Within rev-vdW-DF2, Ni(CO)4* on Si-terminated NiSi2(111) is found to have a zero-point energy change on adsorption (ΔZPE) of 0.02 eV, a q_Bader(ads) of -0.06 e, a ΔΦ upon adsorption (1 adsorbate per 1.15 nm²) of -0.11 eV and an upper end of the adsorbate's harmonic vibrational spectrum of 2095 cm^-1.
Within rev-vdW-DF2, CH2NH surface species on an MoSi2(112) slab (tetragonal, Si-terminated) is found to have a zero-point energy change on adsorption (ΔZPE) of 0.07 eV, a q_Bader(ads) of -1.31 e, a ΔΦ upon adsorption (1 adsorbate per 1.24 nm²) of -0.28 eV and an upper end of the adsorbate's harmonic vibrational spectrum of 3380 cm^-1.
Ru(EtCp)2 adsorbed on Ru(10-11) was studied in rev-vdW-DF2, where its zero-point energy change on adsorption (ΔZPE) equals -0.14 eV, its q_Bader(ads) equals -0.15 e, its ΔΦ upon adsorption (1 adsorbate per 1.59 nm²) equals -1.26 eV and its upper end of the adsorbate's harmonic vibrational spectrum equals 3147 cm^-1.
Co(CH2CHCH2)(CO)3* on Al/Co-terminated CoAl(110) was studied in rev-vdW-DF2, where its zero-point energy change on adsorption (ΔZPE) equals -0.09 eV, its q_Bader(ads) equals -0.73 e, its ΔΦ upon adsorption (1 adsorbate per 1.6 nm²) equals 0.25 eV and its upper end of the adsorbate's harmonic vibrational spectrum equals 3052 cm^-1.
Within rev-vdW-DF2, SiHCl3 on Mo(321) (remark: some starts fell apart, so it may be short-lived) is found to have a zero-point energy change on adsorption (ΔZPE) of -0.02 eV, a q_Bader(ads) of -0.19 e, a ΔΦ upon adsorption (1 adsorbate per 1.11 nm²) of -0.35 eV and an upper end of the adsorbate's harmonic vibrational spectrum of 1987 cm^-1.
HfCl4 adsorbed on Hf/N-terminated HfN(100) was studied in rev-vdW-DF2 (remark: the program warned about an electronic state), where its zero-point energy change on adsorption (ΔZPE) equals 0.03 eV, its q_Bader(ads) equals -0.95 e, its ΔΦ upon adsorption (1 adsorbate per 1.03 nm²) equals 0.70 eV and its upper end of the adsorbate's harmonic vibrational spectrum equals 286 cm^-1.
Within rev-vdW-DF2, CH2CO on Rh(211) is found to have a zero-point energy change on adsorption (ΔZPE) of 0.06 eV, a q_Bader(ads) of -0.60 e, a ΔΦ upon adsorption (1 adsorbate per 1.07 nm²) of -0.11 eV and an upper end of the adsorbate's harmonic vibrational spectrum of 2994 cm^-1.
CH3I adsorbed on C49 TiSi2(021) with Si termination (a < c < b setting) was studied in rev-vdW-DF2, where its zero-point energy change on adsorption (ΔZPE) equals 0 eV, its q_Bader(ads) equals -0.06 e, its ΔΦ upon adsorption (1 adsorbate per 1.36 nm²) equals -0.45 eV and its upper end of the adsorbate's harmonic vibrational spectrum equals 3100 cm^-1.
Within rev-vdW-DF2, CH2NH adsorbed on Si-terminated ZrSi2(021) (axes c < a < b) is found to have a zero-point energy change on adsorption (ΔZPE) of 0.08 eV, a q_Bader(ads) of -1.28 e, a ΔΦ upon adsorption (1 adsorbate per 0.92 nm²) of -0.61 eV and an upper end of the adsorbate's harmonic vibrational spectrum of 3351 cm^-1.
Within rev-vdW-DF2, Co(CH2CHCH2)(CO)3* on Co/Si-terminated CoSi2(110) is found to have a zero-point energy change on adsorption (ΔZPE) of 0.01 eV, a q_Bader(ads) of -0.04 e, a ΔΦ upon adsorption (1 adsorbate per 1.62 nm²) of -0.15 eV and an upper end of the adsorbate's harmonic vibrational spectrum of 3122 cm^-1.
Within rev-vdW-DF2, CH3CHCCCH2 adsorbed on Ru/Si-terminated CsCl-type RuSi(110) is found to have a zero-point energy change on adsorption (ΔZPE) of 0.09 eV, a q_Bader(ads) of -1.52 e, a ΔΦ upon adsorption (1 adsorbate per 0.97 nm²) of -0.61 eV and an upper end of the adsorbate's harmonic vibrational spectrum of 3096 cm^-1.
SiH4/RhSi(011) (MnP-type, Si-terminated, axes b < a < c) was studied in rev-vdW-DF2, where its zero-point energy change on adsorption (ΔZPE) equals 0.02 eV, its q_Bader(ads) equals 0.03 e, its ΔΦ upon adsorption (1 adsorbate per 1.58 nm²) equals 0.03 eV and its upper end of the adsorbate's harmonic vibrational spectrum equals 2124 cm^-1.
Within rev-vdW-DF2, SiBr3CH3 adsorbed on Si-terminated TiSi(210) (axes b < c < a) is found to have a zero-point energy change on adsorption (ΔZPE) of 0 eV, a q_Bader(ads) of -0.09 e, a ΔΦ upon adsorption (1 adsorbate per 0.97 nm²) of -0.57 eV and an upper end of the adsorbate's harmonic vibrational spectrum of 3031 cm^-1.
SiH3CH3(ads) on the mixed Ni–Si termination of NiSi(010) (unit cell edges b < a < c) was studied in rev-vdW-DF2, where its zero-point energy change on adsorption (ΔZPE) equals 0 eV, its q_Bader(ads) equals -0.02 e, its ΔΦ upon adsorption (1 adsorbate per 1.16 nm²) equals -0.33 eV and its upper end of the adsorbate's harmonic vibrational spectrum equals 3020 cm^-1.
CHCOH on Ir(211) was studied in rev-vdW-DF2, where its zero-point energy change on adsorption (ΔZPE) equals 0.1 eV, its q_Bader(ads) equals -0.26 e, its ΔΦ upon adsorption (1 adsorbate per 1.09 nm²) equals -0.16 eV and its upper end of the adsorbate's harmonic vibrational spectrum equals 3549 cm^-1.
BHI2 on Cu(111) was studied in rev-vdW-DF2 (remark: some starts fell apart, so it may be short-lived), where its zero-point energy change on adsorption (ΔZPE) equals 0.01 eV, its q_Bader(ads) equals 0.10 e, its ΔΦ upon adsorption (1 adsorbate per 0.9 nm²) equals -0.84 eV and its upper end of the adsorbate's harmonic vibrational spectrum equals 2631 cm^-1.
Al(C2H5)2(MeCp) adsorbed on Al/Sc-terminated Al3Sc(111) was studied in rev-vdW-DF2, where its zero-point energy change on adsorption (ΔZPE) equals -0.05 eV, its q_Bader(ads) equals -0.60 e, its ΔΦ upon adsorption (1 adsorbate per 2.03 nm²) equals -0.32 eV and its upper end of the adsorbate's harmonic vibrational spectrum equals 3132 cm^-1.
Al(Me-amd)(C2H5)2 adsorbed on Al/Ni-terminated NiAl(110) (Me-amd: N,N'-dimethylacetamidinate) was studied in rev-vdW-DF2, where its zero-point energy change on adsorption (ΔZPE) equals 0.07 eV, its q_Bader(ads) equals -0.34 e, its ΔΦ upon adsorption (1 adsorbate per 1.64 nm²) equals -0.76 eV and its upper end of the adsorbate's harmonic vibrational spectrum equals 3083 cm^-1.
SiCl3I surface species on an WSi2(112) slab (tetragonal, Si-terminated) was studied in rev-vdW-DF2, where its zero-point energy change on adsorption (ΔZPE) equals 0.02 eV, its q_Bader(ads) equals -0.04 e, its ΔΦ upon adsorption (1 adsorbate per 1.24 nm²) equals -0.04 eV and its upper end of the adsorbate's harmonic vibrational spectrum equals 575 cm^-1.
Within rev-vdW-DF2, C2H2 adsorbed on Al/Ir-terminated IrAl(110) is found to have a zero-point energy change on adsorption (ΔZPE) of 0.1 eV, a q_Bader(ads) of -1.01 e, a ΔΦ upon adsorption (1 adsorbate per 1.02 nm²) of -0.45 eV and an upper end of the adsorbate's harmonic vibrational spectrum of 3013 cm^-1.
Within rev-vdW-DF2, Hacac adsorbed on Sc/Si-terminated ScSi(010) (axes c < a < b) (Hacac: acetylacetone (enol)) (remark: the program warned about an electronic state) is found to have a zero-point energy change on adsorption (ΔZPE) of -0.03 eV, a q_Bader(ads) of -1.39 e, a ΔΦ upon adsorption (1 adsorbate per 1.16 nm²) of 0.16 eV and an upper end of the adsorbate's harmonic vibrational spectrum of 3114 cm^-1.
Within rev-vdW-DF2, AlBrCl2* on Al-terminated Al3Ti(110) is found to have a zero-point energy change on adsorption (ΔZPE) of 0 eV, a q_Bader(ads) of -1.22 e, a ΔΦ upon adsorption (1 adsorbate per 1.4 nm²) of 0.56 eV and an upper end of the adsorbate's harmonic vibrational spectrum of 355 cm^-1.
Within rev-vdW-DF2, HF on the Si-terminated IrSi(011) surface (axes b < a < c) is found to have a zero-point energy change on adsorption (ΔZPE) of 0.03 eV, a q_Bader(ads) of -0.09 e, a ΔΦ upon adsorption (1 adsorbate per 1.57 nm²) of 0.34 eV and an upper end of the adsorbate's harmonic vibrational spectrum of 3420 cm^-1.
Within rev-vdW-DF2, SiCl2F2* on Si-terminated Mo5Si3(110) is found to have a zero-point energy change on adsorption (ΔZPE) of 0.02 eV, a q_Bader(ads) of -0.06 e, a ΔΦ upon adsorption (1 adsorbate per 1.01 nm²) of 0.05 eV and an upper end of the adsorbate's harmonic vibrational spectrum of 943 cm^-1.